Simulation summary

| Formula | Symmetry | System | Method | Result |
|---|---|---|---|---|
| SnCeBa₂O₆ | Fm3̄m | 119Sn Mössbauer spectrum | DFT-r2SCAN | isomer shift against CaSnO3 or SnO2 (Sn) 0.16 mm/s; quadrupole splitting (Sn) 0.00 mm/s |
| Ga₆Ta₁₀B | P3̄1m | - | DFT-r2SCAN | field gradient Vzz (Ga) -6.30 ×10²¹ V/m²; field gradient's asymmetry (Ga) 0.96; quadrupole coupling size (Ga) 26.0 MHz; highest NQR line (Ga) 14.9 MHz; field gradient Vzz (B) -0.24 ×10²¹ V/m²; field gradient's asymmetry (B) 0.00 |
| NiZr₂GeSi | C2/m | - | DFT-r2SCAN | mean interband ε2 from 800 to 2500 nm 29 |
| Bi₂Sn₂In₃ | Immm | - | r2SCAN+rVV10 | formation energy 0.09 eV per atom |
| Ni5Sb(PO4)6 | R3 | - | DFT-HSE06 | theoretical band gap 0.88 eV |
| C₂₂H₃₆CdN₆O₁₀S₄ | P1̄ | - | r2SCAN+rVV10 | distance to the next valence band 0.05 eV |
| Ba2HgO2Br2 | C2/m | - | r2SCAN+rVV10 | bulk over shear modulus 2.44; longitudinal sound speed 3.22 km/s; transverse sound speed 1.66 km/s; mean sound speed 1.85 km/s; Debye temperature 187 K; minimum lattice thermal conductivity 0.41 W/(m K) |
| Sn₂GaIn₂Mg | Ibam | - | DFT-r2SCAN | states at Fermi level with spin-orbit coupling 0.32 per eV per atom |
| VGdO₃ | Pnma | - | r2SCAN+U | mean Bader basin volume (Gd) 13.9 Å³; mean Bader basin volume (V) 7.8 Å³; mean Bader basin volume (O) 12.0 Å³ |
| PdRh₂Sr₈ | P1̄ | - | DFT-r2SCAN | nearest neighbours (Rh–Rh) 2.64 Å; nearest neighbours (Sr–Rh) 2.92 Å; nearest neighbours (Sr–Pd) 3.01 Å |
| C₁₆H₁₂FeN₆S₄ | P2₁/c | - | r2SCAN+rVV10 | bulk over shear modulus 1.90; longitudinal sound speed 3.84 km/s; transverse sound speed 2.13 km/s; mean sound speed 2.38 km/s; Debye temperature 309 K; minimum lattice thermal conductivity 0.86 W/(m K) |
| Sn₄NiCa₃ | Pmmn | - | DFT-r2SCAN | electrons per atom (filled shells, Ni 3d) 9.0; band centre from the Fermi level (filled shells, Ni 3d) -1.63 eV; electrons per atom (filled shells, Sn 5s) 1.6; band centre from the Fermi level (filled shells, Sn 5s) -7.38 eV; electrons per atom (filled shells, Sn 5p) 3.2; band centre from the Fermi level (filled shells, Sn 5p) -2.66 eV |
| Y2AuAl | P4/mmm | - | DFT-r2SCAN | mean Bader basin volume (Y) 16.7 Å³; mean Bader basin volume (Au) 30.4 Å³; mean Bader basin volume (Al) 30.1 Å³ |
| PuRbF₅ | C2/c | - | DFT-r2SCAN | energy above hull 97 meV/atom; cohesive energy 4.81 eV/atom; density 4.19 g/cm³; formation energy with spin-orbit coupling -3.628 eV/atom |
| K₃LiSe₂O₈ | P3̄m1 | - | DFT-HSE06 | theoretical least direct gap 5.98 eV; theoretical band gap with spin-orbit coupling 5.99 eV |
| Ru₄VNb₅ | C2/m | - | DFT-r2SCAN | elastic constant (C11) 345 GPa; elastic constant (C12) 157 GPa; elastic constant (C13) 160 GPa; elastic constant (C22) 353 GPa; elastic constant (C23) 185 GPa; elastic constant (C33) 344 GPa |